First-principles data

Na3NiRh3O8 (R-3m)
functional: r2SCAN
average spin moment per Ni atom including induced moments: 1.27 μ_B
average spin moment per Rh atom including induced moments: 0.43 μ_B

tetragonal AuPd5La8 (No. 82)
functional: r2SCAN
heat of formation: -0.71 eV atom⁻¹

BaZnF6 (R-3m)
functional: r²SCAN shifted to the HSE06 gap
refractive index in the long-wavelength limit: 2.10
high-frequency dielectric constant: 4.40
refractive index at a wavelength of 589 nm: 2.89
birefringence Δn at long wavelengths: 0.103
Δn at 589 nm: 0.335
lowest photon energy with direct absorption coefficient α_dir ≥ 1 μm⁻¹: 2.00 eV

triclinic NiHg2Tl2Cl8 (No. 2)
functional: r²SCAN+U+rVV10 shifted to the HSE06 gap
refractive index at 589 nm in a direction 54° from the a axis: 1.98
n (λ = 589 nm, E at 21° to c): 2.00
refractive index at 589 nm in a direction 42° from the a axis: 2.19

orthorhombic C8H7N3S2 (No. 19)
functional: r²SCAN+rVV10
average electron effective mass: 3.30 m₀

monoclinic FeLi4AsO6 (No. 5)
functional: r²SCAN+U
heat of formation: -2.02 eV atom⁻¹

rhombohedral ULa3Rb4Se8 (No. 166)
functional: HSE06
calculated E_g: 1.31 eV

LaSi3 (Cmcm)
functional: r2SCAN
real permittivity ε′ at 633 nm: -3.8
ε_2 at 633 nm: 17

orthorhombic ZnLaBa2Se5 (No. 36)
functional: r²SCAN+rVV10
⟨q_Bader⟩(Ba): 1.45 e
⟨q_Bader⟩(La): 1.85 e
⟨q_Bader⟩(Zn): 0.75 e
⟨q_Bader⟩(Se): -1.10 e

triclinic Mn3Mg2La5O15 (No. 2)
functional: r²SCAN+U
average electron effective mass: 4.70 m₀

orthorhombic Cu2YSr (No. 38)
functional: r2SCAN
number of electrons in occupied 4d states per Y atom: 2.2
occupied Y 4d band center relative to the Fermi level: -1.71 eV
number of electrons in occupied 3d states per Cu atom: 9.8
occupied Cu 3d band center relative to the Fermi level: -3.18 eV

monoclinic Ce2Tl3RbS6 (No. 12)
functional: r²SCAN+rVV10
electron density-of-states effective mass: 24 m₀
effective conduction band density of states (300 K): 3e+21 per cm³
splitting between the lowest and second-lowest conduction bands: 0.00 eV
effective mass of holes: 3.2 m₀
density of states effective mass of holes: 4.0 m₀
VB effective density of states at 300 K: 2e+20 per cm³